crystal	system	functional	remark	result
interstitial H near the interface of SiO2 on GaN(1-100)	1.3 Å into the GaN from interface 2, bonded to 1 N at charge +1, bonded to 3 Ga at charge -1, Fermi level at the VBM of GaN, against H2 molecules	HSE06 hybrid DFT	one site in one model; not checked against measurements	formation energy, charge state +1 -1.09 eV
SiH3SiH2SiH2 on Si-terminated tetragonal MoSi2(112) with 5.6 preadsorbed I atoms per nm²	1.24 nm² cell	optB88-vdW//rev-vdW-DF2	the same calculation in rev-vdW-DF2 missed its lab check on clean surfaces; the surface itself rearranges; the layer rearranges into a higher form than its reference, and a lower one may exist; the search may have missed a lower arrangement of the layer	formation energy referenced to gas-phase SiH4 and H2 -0.14 eV; change in E_ads with respect to the pristine surface (positive = less strongly bound) 0.91 eV
OOH on Me-amd-precovered Ir(111) (2.5 Me-amd/nm²)	1.61 nm² cell, Me-amd: N,N'-dimethylacetamidinate	rev-vdW-DF2	this method missed its lab check on clean surfaces; an adsorbed state may be short-lived	formation energy referenced to gas-phase H2O and H2 2.93 eV
oxygen vacancy near the a-La2O3/a-SiO2 interface	3.3 Å into the amorphous SiO2 from interface 2, at a site bonded to 2 Si, Fermi level at the VBM of amorphous La2O3, against O2 molecules	r2SCAN meta-GGA	one site in one model; a nearby site is lower; a lower state of another sort isn't counted; not checked against measurements	formation energy, charge state +2 4.36 eV
atomic H adsorbed on Si-terminated tetragonal WSi2(112) precovered with 8.0 Cl per nm²	1.24 nm² cell	r2SCAN+rVV10//rev-vdW-DF2	the same calculation in rev-vdW-DF2 missed its lab check on clean surfaces; the surface itself rearranges; the layer rearranges into a lower form than its reference; may include a further rebuilding of the surface	formation energy relative to H2(g) 0.00 eV; change in E_ads with respect to the pristine surface (positive = less strongly bound) 0.68 eV
Na interstitial defect near the interface between SiO2 and the underlying Si3N4	4.4 Å into the amorphous Si3N4 from interface 2, bonded to 4 N at charge +1, bonded to 4 N at charge -1, Fermi level at the VBM of amorphous Si3N4, against bcc Na	HSE06 hybrid DFT	one site in one model; a hybrid's energy for a metal is a doubtful reference; not checked against measurements	formation energy, charge state +1 -2.72 eV; formation energy, charge state 0 0.14 eV; formation energy, charge state -1 1.77 eV
interstitial oxygen near the interface of a HfO2/SiO2 stack on Si0.75Ge0.25(001) strained to the Si lattice	0.9 Å into the amorphous SiO2 from interface 1, the upper (001) face of Si0.75Ge0.25 against SiO2, bonded to 2 Si at charge 0, bonded to 2 Si at charge -2, Fermi level at the VBM of Si0.75Ge0.25, against O2 molecules	HSE06 hybrid DFT	one site in one model; its rebonding leaves an atom further out short of a bond; the defect moves or rebonds away from this site; not converged with the cell's size; not checked against measurements	formation energy, charge state 0 -1.26 eV; formation energy, charge state -1 -0.70 eV
interstitial O near the interface of amorphous HfO2 on amorphous InGa3Zn2O8	1.0 Å into the amorphous InGa3Zn2O8 from interface 2, bonded to 1 Hf + 1 In + 2 O at charge +2, bonded to 2 Hf + 1 In at charge -2, Fermi level at the VBM of amorphous InGa3Zn2O8, against O2 molecules	HISS	one site in one model; the defect moves or rebonds away from this site; not converged with the cell's size; not checked against measurements	formation energy, charge state -2 5.82 eV